Computed values

When a H_i center in MgTi2O2(PO4)2 in P2_1/c is calculated with r2SCAN with HSE06 band edges (remark: further charges may be stable), the unpaired electron number in the q = +1 state is 0.00 and the unpaired electron number in the q = 0 state is 1. When the (1 1 2) surface plane of zirconium vanadium oxide (ZrVO4) in I4_1/a (O-terminated, with 2 O beneath, from the bulk band edges) is calculated with r2SCAN+U, the electron affinity is 5.15 eV. When an O_i center in magnesium zirconium oxide (Mg6ZrO8) in Fm-3m is calculated with r2SCAN with HSE06 band edges (remark: further charges may be stable; The perfect crystal gains by a distortion that a defect or a carrier set off in another calculation, so it is probably unstable at 0 K, and these numbers are for the undistorted form), the ZPL position for hole capture by a center of charge -2 is 3.75 eV, the Franck-Condon shift dFC for capture of a hole by a center of charge -2 is 1.67 eV, the mean phonon energy ħω for hole capture at q = -2 is 55 meV, the lower-bound Huang-Rhys factor for capture of a hole by the defect with charge -2 is 30.0, the classical barrier ΔEb for non-radiative hole capture in the -2 charge state is 0.65 eV and the emission maximum assuming radiative hole capture by a center of charge -2 is 2.08 eV. When the (01-1) surface of AgBiP2S6 in P-1 (ending in S over S and 2 S, from the bulk band edges) is calculated with r2SCAN+rVV10, the electron affinity is 4.65 eV. We ran r²SCAN on the (121) surface of SrAu2O4 in I41/a (ending in half a plane of Au over O, from the bulk band edges) and found that its electron affinity is 4.04 eV. We ran r2SCAN+rVV10 with HSE06 band edges on a Li_Cd center in Ruddlesden-Popper Rb2CdCl4 (optimal growth conditions for forming the defect) (remark: further charges may be stable) and found that its defect formation energy at mid-gap is 0.17 eV. We ran r²SCAN on the (1 0 1) surface plane of iron tin silicide (Fe6SnSi) in P4/mmm (terminated by half a layer of Fe, with Fe and SnSi beneath) and found that its work function φ is 4.11 eV. When a (1 1 0)-oriented CuAlTeS surface in Cc (Cu-terminated, with Te and Cu beneath, from the bulk band edges) is calculated with r²SCAN, the electron affinity is 3.14 eV. When a neutral Sn vacancy in La2Au3Ga4Sn in P-4m2 (Sn-rich) is calculated with r²SCAN, the formation energy before relaxation is 1.24 eV. When a random alloy of ZnGe0.75Si0.25As2 in I-42d is calculated with HSE, the theoretical electronic band gap is 1.26 eV. We ran r²SCAN on a randomly mixed alloy of Fe0.062B0.938As in F-43m and found that its formation energy from the elements is -0.03 eV atom⁻¹. We ran r2SCAN+rVV10 with HSE06 band edges on a Li_i center in Au(SeO3)Cl in P-1 (remark: further charges may be stable) and found that its unpaired electron number in the q = +1 state is 0.00 and its unpaired electron number in the q = 0 state is 1. We ran r²SCAN on the (101) surface of FeIr4 in I4/m (ending in half a plane of Fe over Ir) and found that its local moment on the iron atoms nearest the surface is 3.34 μB. When a random alloy of GdTi0.375Ga0.625O3 in Pnma is calculated with r2SCAN+U, the site-averaged size of the atomic-sphere spin moment on gadolinium is 6.85 μB and the site-averaged size of the atomic-sphere spin moment on titanium is 0.65 μB. We ran r²SCAN on a (0 0 1)-oriented RuPS surface in P2_1/c (P-terminated, with S beneath) and found that its outward displacement of the outermost P atoms relative to the slab centre is -0.33 Å. When the (Si_Hf–S_O) defect complex in monoclinic HfO2 is calculated with HSE (remark: the host may rearrange around S_O–Si_Hf(+8); S_O–Si_Hf(+8) may not be converged; a level of S_O–Si_Hf may be missing), the μ_spin(q = +8) is 0 μB. We ran r2SCAN with HSE06 band edges on a F_O center in titanium tin oxide (Ti3Sn7O20) in Cmmm (8o site (0.2, 0, 0.3), at the chemical potential limit giving the defect its lowest formation energy) (remark: further charges may be stable) and found that its defect formation energy at mid-gap is -0.71 eV. We ran r²SCAN on the (011) surface of Ba3Au4In4 in Immm (ending in Ba over In and Au) and found that its specific surface energy is 0.60 J m-2. When a F_Se center in cadmium zinc selenide (CdZn4Se5) in I-4m2 (on the 2c site with fractional coordinates (0, 0.5, 0.25)) is calculated with HSE (remark: further charges may be stable), the (+1/-1) defect level above the top of the valence band is 2.07 eV and the (+1/-1) defect level below the bottom of the conduction band is 0.04 eV. When intermetallic Sc2Zn5In in Amm2 is calculated with r²SCAN, the formation energy from the elements is -0.31 eV atom⁻¹. We ran r²SCAN on B1 TiC and found that its shortest Ti–C bond length is 2.16 Å. When a Hg_i center in silver mercury iodide (Ag2HgI4) in P-42m is calculated with r2SCAN+rVV10 with HSE06 band edges (remark: further charges may be stable), the E_ZPL (electron capture, initial charge +2) is 1.05 eV and the lattice reorganization energy λ (e⁻ capture, initial q = +2) is 0.64 eV. When CdMoTeO6 in P-421m is calculated with r2SCAN+rVV10, the E_exf is 34.6 meV Å⁻², the exfoliation energy is 53 meV atom⁻¹ and the monolayer E_vac − E_VBM is 8.29 eV. When Zn on S's site in Y2ZnS4 in Pnma (site 8d at 0.17 0.52 0.25) is calculated with r2SCAN with HSE06 band edges (remark: further charges may be stable), the unpaired electron number in the q = +4 state is 0.00, the unpaired electron number in the q = +2 state is 0.00, the unpaired electron number in the q = 0 state is 0.00 and the unpaired electron number in the q = -1 state is 1.